{"formula": "Rh(hfac)(CO)₂* → Rh(hfac)(CO)* + CO* step on a rhodium(211) surface precovered with 5.6 aluminum atoms per nm²", "case": "1.78 nm² cell, hfac: hexafluoroacetylacetonate", "xc": "harmonic transition-state theory on r2SCAN+rVV10//rev-vdW-DF2", "remark": "the same calculation in rev-vdW-DF2 missed its lab check on clean surfaces' barriers; it may split as it lands; the slab's lower magnetic state isn't used; may be too fast, as any rise to the separated fragments isn't counted", "log10 of the forward rate coefficient in s⁻¹ at 200 °C": 10.4, "log10 of the forward rate coefficient in s⁻¹ at 300 °C": 10.8, "log10 of the forward rate coefficient in s⁻¹ at 400 °C": 11.1}
{"formula": "HCOOH* → CHOH* + O* on Ru(0001) precovered with 9.8 O/nm²", "case": "surface cell area 1.02 nm²", "xc": "harmonic transition-state theory on r2SCAN+rVV10//rev-vdW-DF2", "remark": "the same calculation in rev-vdW-DF2 missed its lab check on clean surfaces' barriers; the barrier may be too high, as the path starts above the reactants' lowest state", "log10 of the forward rate coefficient in s⁻¹ at 200 °C": -3.9, "log10 of the forward rate coefficient in s⁻¹ at 300 °C": -1.1, "log10 of the forward rate coefficient in s⁻¹ at 400 °C": 0.8, "log10 kb (s⁻¹ per site, unit coverages) at 300 °C": 5.2, "log₁₀ of the reaction probability per gas-surface collision at 300 °C, without blocking by the layer": -7.8}
{"formula": "N₂H₄* dissociation to NH₂NH* + H* on PF₃/Ir(111) with 2.9 PF₃ species/nm²", "case": "surface cell area 1.03 nm²", "xc": "harmonic transition-state theory on optB88-vdW//rev-vdW-DF2", "remark": "the same calculation in rev-vdW-DF2 missed its lab check on clean surfaces' barriers", "log10 of the forward rate coefficient in s⁻¹ at 200 °C": 5.8, "log10 of the forward rate coefficient in s⁻¹ at 300 °C": 7.0, "log10 of the forward rate coefficient in s⁻¹ at 400 °C": 7.8, "log10 kb (s⁻¹ per site, unit coverages) at 300 °C": 4.8}
{"formula": "reaction MoH2Cp2* → MoH2(Cp)* + (Cp)* on Mo(321) precovered with 6.6 CO per nm²", "case": "surface cell area 1.67 nm²", "xc": "harmonic transition-state theory on optB88-vdW//rev-vdW-DF2", "remark": "the same calculation in rev-vdW-DF2 missed its lab check on clean surfaces' barriers; an adsorbate's ring lies on the surface, and has nearly left its metal; the barrier may be too high, as the path starts above the reactants' lowest state; may be too fast, as any rise to the separated fragments isn't counted", "log10 of the forward rate coefficient in s⁻¹ at 200 °C": 7.1, "log10 of the forward rate coefficient in s⁻¹ at 300 °C": 8.1, "log10 of the forward rate coefficient in s⁻¹ at 400 °C": 8.8}